Calculated properties

Cu8Al, (100) film, about 8 Å thick ({110} on the underlying cubic axes), with Ni for the outermost Cu / DFT (LDA) (remark: doubtful) / near-Fermi-level density of states (DOS, window half-width ≈ 0.2 eV): 0.791 states/eV per atom
Pt3Nb (100) (space group Pmmn), slab thickness = 9.1 Å / r²SCAN+SOC / near-Fermi-level density of states (DOS, window half-width ≈ 0.2 eV): 0.593 states/eV per atom
SnWS4 (space group Cm), ultrathin sheet, 4-layer / rMS-RPBEl / near-Fermi-level density of states (DOS, window half-width ≈ 0.2 eV): 0.286 states/eV per atom
Bi2Hg (0001) (space group P-3m1), slab thickness = 10.7 Å / DFT-PBEsol / near-Fermi-level density of states (DOS, window half-width ≈ 0.2 eV): 0.824 states/eV per atom
Co3Ti, film, in (0001) orientation,, thickness ≈ 8 Å, Pt substituted for the outermost Ti / BEEF-vdW (remark: doubtful) / near-Fermi-level density of states (DOS, window half-width ≈ 0.2 eV): 1.043 states/eV per atom / spin polarization P close to the Fermi level: -62.61 % / maximum atom-resolved spin moment: 1.555 μ_B
Sc3PdAg2 (space group P4/mmm) / vdW-DF-C09 / near-Fermi-level density of states (DOS, window half-width ≈ 0.2 eV): 0.824 states/eV per atom
Au2NiSb6 (space group P-31m) / optB88-vdW / near-Fermi-level density of states (DOS, window half-width ≈ 0.2 eV): 0.393 states/eV per atom
GaNi2Y2 (100) (space group Immm), slab thickness = 4.1 Å / DFT-PBEsol / near-Fermi-level density of states (DOS, window half-width ≈ 0.2 eV): 1.046 states/eV per atom